Q: What does GFN1-xTB (tight binding) give for GaB$_3$N$_2$P$_2$ in No. 187 (remark: doubtful: the gap is so narrow that the bands may be inverted)?
A: The m$_e$* is 1.22 m_e.

Task: estimate the GFN1-xTB (tight binding) result for α-Si3N4 in P31c (-0.5% biaxial strain in the (11-20) plane).
Answer: m$_e$* 0.87 m_e
In experiments on Si3N4 (amorphous), the electron mass is 0.5 m_e (film, approximate value).

Q: What does PBEsol give for PbLaScO$_4$ in No. 107 (uniaxial [001] strain of -1.5%)?
A: The m$_e$* is 0.53 m_e.

Q: What does PBE give for K$_3$Ta$_2$NbO$_9$ in No. 123?
A: The m$_e$* is 0.39 m_e.

Task: estimate the PBE+D3 result for LaAlO$_3$ in No. 74.
Answer: m$_e$* 0.67 m_e

Task: estimate the PBE result for Zn$_2$SnSiO$_6$ in No. 146 ((0001) biaxial strain, ε$_∥$ = +3%, ε$_⊥$ = 0).
Answer: m$_e$* 0.22 m_e

Q: What does rev-vdW-DF2 give for Sn$_2$OH$_2$ in No. 12 (-1.5% equibiaxial strain in (010)) (remark: doubtful: the gap is so narrow that the bands may be inverted)?
A: The m$_e$* is 0.26 m_e.

Task: estimate the PBE+D3(BJ) result for CsRbPb$_2$F$_6$ in No. 123.
Answer: m$_e$* 0.46 m_e

Q: What does r2SCAN give for Cd$_2$HgS$_3$ in No. 156 (-1% equibiaxial strain in (0001))?
A: The m$_e$* is 0.07 m_e.

Task: estimate the r2SCAN result for LiBaLaTeO$_6$ in No. 216 (pressure: 8 GPa) (remark: doubtful).
Answer: m$_e$* 2.26 m_e

Task: estimate the PBE+D3(BJ) result for CdHgCl$_2$Br$_2$ in No. 11 (uniaxial [010] strain of +1.6%).
Answer: m$_e$* 0.35 m_e

Task: estimate the PBE result for Ba$_2$AlTaO$_6$ in No. 123 (remark: doubtful).
Answer: m$_e$* 0.42 m_e

Task: estimate the LDA result for ZrTiO$_4$ in No. 65 (+1% equibiaxial strain in (001)) (remark: doubtful).
Answer: m$_e$* 0.86 m_e

Task: estimate the PBEsol result for Ga$_4$Br$_7$ in No. 166.
Answer: m$_e$* 0.47 m_e

Task: estimate the PBEsol result for spinel CdAl$_2$O$_4$ in No. 227 (uniaxial [001] strain of +1.6%).
Answer: m$_e$* 0.30 m_e

Q: What does rVV10 give for In$_4$AlP$_5$ in No. 44?
A: The m$_e$* is 0.06 m_e.

Task: estimate the LDA result for Sr2ZrSnO6 in P4/m (+1% biaxial strain in the (110) plane).
Answer: m$_e$* 0.44 m_e

Q: What does r2SCAN give for Mg$_2$GeO$_4$ in No. 164?
A: The m$_e$* is 0.39 m_e.

Q: What does LAK give for In2ScAlN4 in I-4?
A: The m$_e$* is 0.34 m_e.

Task: estimate the r2SCAN result for MgCd$_2$ZnO$_4$ in No. 156.
Answer: m$_e$* 0.19 m_e

Task: estimate the PBEsol result for a 2D form of YTe$_2$I$_2$.
Answer: m$_e$* 1.58 m_e

Task: estimate the r2SCAN+rVV10 result for TiSiO$_4$ in No. 186 (keeping the SnSiO$_4$ lattice).
Answer: m$_e$* 3.26 m_e

Task: estimate the mBJ result for Al$_3$PAs$_2$ in No. 9 (remark: doubtful).
Answer: m$_e$* 0.36 m_e

Task: estimate the r2SCAN result for monoclinic NaOH in P21/m (+1.5% biaxial strain in the (010) plane).
Answer: m$_e$* 0.49 m_e